DFT results

According to r²SCAN, CdScO(AsO4) [C2/c] has a hole effective mass at 6° from the c* axis of 1.5 m_e, a hole effective mass mh* at 6° from [100] of 4.9 m_e and an effective hole mass parallel to b of 17 m_e. At the r²SCAN level, LiCaGdS3 [C2/m] shows a hole mass mh at 13 degrees from [101] of 0.54 m_e, a hole mass mh at 26 degrees from [10−1] of 2.5 m_e and an effective hole mass parallel to b of 5.0 m_e. At the r2SCAN+U level, Nd2NiO4 [I4/mmm] shows an effective mass of holes in the a–b plane of 0.65 m_e. According to r²SCAN, Li2AgCaF8 [C2/m] has a hole effective mass along a of 3.7 m_e, an effective hole mass parallel to b of 29 m_e and a mh* (∥ c) of 38 m_e.